DFT results

compound & case & functional & remark & energy of the transition state less that on the clean surface, both relative to the gas [eV] \\
\hline
the reaction Rh(acac)3* → Rh(acac)2* + acac* on Rh(111) precovered with 23.5 B per nm² & 1.57 nm² cell, acac: acetylacetonate & rev-vdW-DF2 & this method missed its lab check on clean surfaces' barriers; the layer has a lower arrangement that the search missed; the surface itself rearranges; the search may have missed a lower arrangement of the layer; DFT didn't follow the whole path; it binds differently on the clean surface; the clean surface's value is doubtful & 0.99 \\
dissociation of adsorbed Ru(acac)2(CO)$_{2}$ into Ru(acac)(CO)$_{2}$* and acac* on ruthenium(0001) bearing an H precoverage of 5.0 nm⁻² & 1.59 nm² cell, acac: acetylacetonate & r2SCAN+rVV10//rev-vdW-DF2 & the same calculation in rev-vdW-DF2 missed its lab check on clean surfaces' barriers; the search may have missed a lower arrangement of the layer; DFT didn't follow the whole path; the clean surface's value is doubtful & 0.19 \\
splitting of surface-bound N$_{2}$H$_{4}$ into 2 surface-bound NH$_{2}$ fragments on the (321) face of molybdenum already carrying 9.0 CO per square nanometer & simulation cell of 1.11 nm² in the surface plane & optB88-vdW//rev-vdW-DF2 & the same calculation in rev-vdW-DF2 missed its lab check on clean surfaces' barriers; the layer has a lower arrangement that the search missed; counts from the reactant's rearranged layer; the search may have missed a lower arrangement of the layer & -0.24 \\